First-principles data

orthorhombic ZnGeN2(100) slab in Pna21, 8.2 Å film by DFT (PBE) (remark: doubtful: it includes the strain energy of another functional's geometry) -> γ_surf 1.61 J m⁻²
Cu2NI(100) slab in C2, 7.0 Å film by PBE+D4 -> γ_surf 0.54 J m⁻²
K2HgAs in P63/mmc, (10-10) surface, 13.5 Å film by DFT (PBE) (remark: doubtful: it includes the strain energy of another functional's geometry) -> γ_surf -0.01 J m⁻²
corundum-type In2O3 in R-3c, (0001) surface, 4.8 Å film by DFT (PBEsol) -> γ_surf 1.25 J m⁻²